Simulation summary

amorphous indium gallium zinc oxide with an atomic ratio of In:Ga:Zn = 1:4:1, Zn atom (bonded to 5 O; 2.18 Å from the defect) at an O vacancy holding two H (charge +2; as one H on metal and a hydroxyl; the missing O was bonded to 1 In, 1 Ga and 1 Zn; nearest metals Ga at 2.0 Å, In at 2.2 Å, Zn at 2.2 Å, Ga at 3.2 Å and Ga at 3.8 Å); HSE06 on r²SCAN geometries (remark: such values missed their lab check; a learned potential made the glass); ⁶⁷Zn quadrupole coupling constant (C_Q) 20.3 MHz
amorphous InGaZnO4, Zn atom (neighbours O at 1.96, 2.03, 2.05 and 2.25 Å; H at 1.77 Å; nearest metal In at 2.95 Å; 1.77 Å from the defect) at an O vacancy holding one H (charge -1; as H on metal; the missing O was bonded to 2 In, 1 Ga and 1 Zn; nearest metals In at 1.8 Å, Zn at 1.9 Å, Ga at 2.3 Å, In at 2.6 Å and Zn at 3.0 Å); r2SCAN meta-GGA (remark: such values missed their lab check; a learned potential made the glass; it may ionize in a larger cell; metals trap two of the electrons, and in HSE06 such forms are almost never as stable as charge +1); ⁶⁷Zn quadrupole coupling constant (C_Q) -11.7 MHz; asymmetry ηQ of the quadrupole coupling tensor 0.61
a-InZnO (In:Zn = 1:5), Zn atom (with a share of the trapped electrons; neighbours O at 2.00, 2.03 and 2.06 Å; nearest metal Zn at 2.53 Å; 1.88 Å from the defect) at an O vacancy holding one H (charge -1; as H on metal; the missing O was bonded to 4 Zn; nearest metals Zn at 1.7 Å, Zn at 1.8 Å, Zn at 1.9 Å, Zn at 2.1 Å and Zn at 3.2 Å); HSE06 on r²SCAN geometries (remark: such values missed their lab check; a learned potential made the glass; it may ionize in a larger cell; metals trap two of the electrons, and in HSE06 such forms are almost never as stable as charge +1); ⁶⁷Zn quadrupole coupling constant (C_Q) -12.9 MHz; asymmetry ηQ of the quadrupole coupling tensor 0.27
amorphous indium gallium zinc oxide with an atomic ratio of In:Ga:Zn = 2:1:3, Zn atom (bonded to 4 O; 2.57 Å from the defect) at interstitial H (charge -1; as a hydroxyl; nearest metals Zn at 2.5 Å, Zn at 2.6 Å, In at 2.8 Å, Ga at 3.0 Å and In at 3.2 Å); LAK on r²SCAN geometries (remark: such values missed their lab check; a learned potential made the glass; it may ionize in a larger cell; metals trap two of the electrons, and in HSE06 such forms are almost never as stable as charge +1; includes a lasting rearrangement of the glass; the sign means little, as η is near 1); ⁶⁷Zn quadrupole coupling constant (C_Q) -22.8 MHz
amorphous In-Ga-Zn oxide (In:Ga:Zn = 5:1:6), Zn atom (bonded to 4 O; to 5 O without the defect; 3.69 Å from the defect) at an O vacancy holding one H (charge +1; as H on metal; the missing O was bonded to 4 Zn; nearest metals Zn at 1.9 Å, Zn at 1.9 Å, Zn at 1.9 Å, Zn at 2.2 Å and Ga at 3.4 Å); HSE06 on r²SCAN geometries (remark: such values missed their lab check; a learned potential made the glass); ⁶⁷Zn quadrupole coupling constant (C_Q) -15.6 MHz
a-InZnO (In:Zn = 1:2), Zn atom (bonded to 5 O; to 4 O without the defect; 3.90 Å from the defect) at an O vacancy (charge +2; the missing O was bonded to 2 In and 2 Zn; nearest metals In at 2.4 Å, Zn at 2.5 Å, Zn at 2.7 Å, In at 2.8 Å and Zn at 2.9 Å); LAK on r²SCAN geometries (remark: such values missed their lab check; a learned potential made the glass; includes a lasting rearrangement of the glass; the sign means little, as η is near 1); ⁶⁷Zn quadrupole coupling constant (C_Q) -13.7 MHz
a-GaZnO (Ga:Zn = 1:1), Zn atom (bonded to 4 O at 1.91 to 2.04 Å), non-defective cell, melt-quench realization 6; r²SCAN with semicore states (remark: such values missed their lab check; a learned potential made the glass); ⁶⁷Zn quadrupole coupling constant (C_Q) -17.1 MHz
amorphous In-Zn oxide (In:Zn = 1:3), Zn atom (bonded to 4 O; 2.73 Å from the defect) at an O vacancy holding two H (charge 0; as two H on metals; the missing O was bonded to 4 Zn; nearest metals Zn at 1.7 Å, Zn at 2.0 Å, Zn at 2.5 Å, Zn at 3.1 Å and Zn at 3.4 Å); LAK on r²SCAN geometries (remark: such values missed their lab check; a learned potential made the glass; includes a lasting rearrangement of the glass); ⁶⁷Zn quadrupole coupling constant (C_Q) -19.3 MHz
amorphous indium gallium zinc oxide with an atomic ratio of In:Ga:Zn = 2:1:2, Zn atom (bonded to 4 O at 1.90 to 2.10 Å), non-defective cell, melt-quench realization 5; LAK on r²SCAN geometries (remark: such values missed their lab check; a learned potential made the glass); ⁶⁷Zn quadrupole coupling constant (C_Q) 21.9 MHz
a-GaZnO (Ga:Zn = 1:2), Zn atom (bonded to 4 O; 3.78 Å from the defect) at interstitial H (charge -1; as a hydroxyl; nearest metals Ga at 2.4 Å, Ga at 2.5 Å, Zn at 2.8 Å, Ga at 2.8 Å and Zn at 3.3 Å); LAK on r²SCAN geometries (remark: such values missed their lab check; a learned potential made the glass; it may ionize in a larger cell; metals trap two of the electrons, and in HSE06 such forms are almost never as stable as charge +1; includes a lasting rearrangement of the glass); ⁶⁷Zn quadrupole coupling constant (C_Q) 18.3 MHz
amorphous In-Ga-Zn oxide (In:Ga:Zn = 1:3:2), Zn atom (bonded to 4 O; 3.92 Å from the defect) at an O vacancy holding two H (charge 0; as two H on metals; the missing O was bonded to 1 Ga and 3 Zn; nearest metals Zn at 1.7 Å, Zn at 2.0 Å, Ga at 2.3 Å, Zn at 2.9 Å and Ga at 3.2 Å); LAK on r²SCAN geometries (remark: such values missed their lab check; a learned potential made the glass); ⁶⁷Zn quadrupole coupling constant (C_Q) 32.2 MHz
amorphous indium gallium zinc oxide with an atomic ratio of In:Ga:Zn = 1:2:1, Zn atom (bonded to 5 O at 2.00 to 2.14 Å), non-defective cell, melt-quench realization 6; r²SCAN with semicore states (remark: such values missed their lab check; a learned potential made the glass); ⁶⁷Zn quadrupole coupling constant (C_Q) 22.9 MHz